{"compound": "orthorhombic Rh5IrW2", "space_group": "Amm2", "method": "hybrid DFT (HSE06)", "calculated bandgap energy [eV]": 0.00}
{"compound": "orthorhombic ordered Ga0.75Al0.25P0.25As0.75", "space_group": "Pmm2", "system": "+1.5% uniaxial strain along [010], other dimensions held", "method": "GFN1-xTB (tight binding)", "ΔE vs. the undeformed cell [meV/atom]": 1.207, "uniaxial tensile stress (negative in compression) [GPa]": 1.259}
{"compound": "SrCaP", "space_group": "P2/m", "method": "HSE06+D3(BJ)", "atomic volume [Å³/atom]": 36.1}
{"compound": "RbCrF6", "space_group": "R-3", "system": "-2.4% biaxial strain in the (0001) plane", "method": "DFT (r2SCAN)", "maximum local spin moment [μB]": 0.908, "ΔE vs. the undeformed cell [meV/atom]": 2.809, "mean biaxial stress (tension positive) [GPa]": -1.361}
{"compound": "BaSrMgB2S6", "space_group": "Cm", "method": "WC", "remark": "doubtful", "hole effective mass (harmonic mean over directions) [m₀]": 0.649}
{"compound": "In3SeS", "space_group": "P2/m", "method": "DFT-LDA", "atomic volume [Å³/atom]": 24.2}
{"compound": "cubic Cr2WTi", "space_group": "Fm-3m", "method": "DFT (r2SCAN)", "remark": "without LO-TO splitting", "highest phonon wavenumber at q = 0 (without LO–TO splitting) [cm⁻¹]": 315}
{"compound": "AlGaN2", "space_group": "P4/nmm", "system": "4 + 4 superlattice", "method": "DFT (r2SCAN)", "atomic volume [Å³/atom]": 8.8}